We ran r²SCAN+SOC on the (10-10) trigonal Sc2Ir3Ga surface (#164) (11.5 Å film) and found that its E_vac − E_F is 3.99 eV.
We ran DFT-PBEsol on the point defect P_O in cubic CaNi3O4 (#223) (1 in 16) and found that its density of states N(E) averaged over approximately E_F ± 0.4 eV is 0.430 states/eV per atom, its spin polarisation near the Fermi level is 0.45 %, its net spin magnetization integrated over the cell is 0.536 μ_B and its maximum site-projected spin moment is 0.105 μ_B.